First-principles data

C2H4 adsorbed on bare Al(111), coverage 0.91 per nm², intact
functional: r²SCAN+rVV10
ΔΦ: -0.02 eV

MoO2(HBr)(NH)Br(ads) on β-Mo2N(001) (Mo/N-term.)
functional: rev-vdW-DF2
remark: some starts fell apart, so it may be short-lived
adsorbate-induced work function change, one adsorbate per 1.08 nm²: 0.00 eV

Ti(CH3)Cl3 on C2H5-covered, Al-terminated Al3Ti(110) (C2H5 coverage 5.7 nm⁻²), simulation cell of 1.4 nm² in the surface plane
functional: rev-vdW-DF2
remark: an adsorbed state may be short-lived
Δφ on adsorption: 0.24 eV
harmonic ν_max of the adsorbate: 3014 cm^-1

tricarbonyl(1,3-cyclohexadiene)ruthenium adsorbed on bare W(110), 0.88 intact molecules per nm²
functional: r²SCAN+rVV10
remark: partly dissociated, with a bond stretched by over 18%
ΔΦ: -0.65 eV

Ta(CH3O)3 adsorbed on Al-terminated Al3Ta(110) precovered with 10.8 O per nm², 1.4 nm² cell
functional: rev-vdW-DF2
remark: the surface itself rearranges; the layer rearranges into a lower form than its reference
Δφ on adsorption: -1.33 eV
harmonic ν_max of the adsorbate: 3037 cm^-1